Simulation summary

With r2SCAN+U+rVV10, we obtain for AgNiBr4 (space group P2/m) a magnetic moment of 0.5 μB/atom.

Calculations on SrFeF4 (space group C2/c) with r2SCAN+U yield a magnetic moment of 0.7 μB/atom.

Calculations on BaMnGe2S6 (space group C2/c) with r²SCAN yield a magnetic moment of 0.0 μB/atom.

With r²SCAN, we obtain for ZrFeCoGe2 (space group I-4m2) a magnetic moment of 0.0 μB/atom.

With r²SCAN, we obtain for CeSn3 (space group Pm-3m) a magnetic moment of 0.3 μB/atom.

With r2SCAN+U+rVV10, we obtain for Cs4NaCr3Br12 (space group Im-3m) a magnetic moment of 0.6 μB/atom.

Calculations on YMgFe4 (space group F-43m) with r²SCAN yield a magnetic moment of 1.5 μB/atom.

With r2SCAN+U, we obtain for Rb2ZnCo3F12 (space group P-1) a magnetic moment of 0.2 μB/atom.

With r²SCAN, we obtain for MgScCrS4 (space group Imma) a magnetic moment of 0.0 μB/atom.

Calculations on YMnInS3 (space group Pnma) with r2SCAN+rVV10 yield a magnetic moment of 0.0 μB/atom.

Calculations on AgMoF6 (space group P-1) with r2SCAN+U yield a magnetic moment of 0.1 μB/atom.

With r2SCAN+U, we obtain for Ca2MgPuO6 (space group P2_1/c) a magnetic moment of 0.2 μB/atom.